Calculated properties

We ran DFT (r2SCAN) on CaFeO₂ (R3̄m) and found that its formation energy from the elements is -2.19 eV/atom.
When Hf₂NF₂ (P3̄m1) is calculated with r²SCAN+rVV10, the formation energy from the elements is -2.55 eV/atom.
We ran r²SCAN+rVV10 on In₄Al₂S₉ (P2₁) and found that its formation energy from the elements is -0.93 eV/atom.
When Ba₃SrIn₂Ta₂O₁₂ (Pn3̄m) is calculated with DFT (r2SCAN), the formation energy from the elements is -2.97 eV/atom.
We ran DFT (r2SCAN) on rock-salt manganous oxide (Fm3̄m) and found that its formation energy from the elements is -1.87 eV/atom. When it is measured, the formation enthalpy is -385.1 kJ/mol (cubic, 298 K).
We ran DFT (r2SCAN) on Y₃Sc₂Ge₃ (P6₃/mcm) and found that its formation energy from the elements is -0.92 eV/atom.
We ran DFT (r2SCAN) on LaIr₃O₆ (C2/m) and found that its formation energy from the elements is -1.40 eV/atom.
We ran DFT (r2SCAN) on BaAlSi (P-6m2) and found that its formation energy from the elements is -0.47 eV/atom.
We ran DFT (r2SCAN) on Y₅Ru₃ (P4/ncc) and found that its formation energy from the elements is -0.31 eV/atom.
We ran r²SCAN+rVV10 on Mg₂CdTeSe₂ (Cmc2₁) and found that its formation energy from the elements is -1.10 eV/atom.
We ran HSE06+D3 on beryllium telluride (BeTe) (Pnma) and found that its formation energy from the elements is -0.36 eV/atom.
We ran r²SCAN+rVV10 on Hg3(HF)2(OH)3F3 (P21) and found that its formation energy from the elements is -1.29 eV/atom.